Calculated properties

formula	symmetry	functional	remark	formation energy [eV/atom]
Mg2O5Te	Cmcm, #63	WC	doubtful: it includes the strain energy of another functional's geometry	-1.9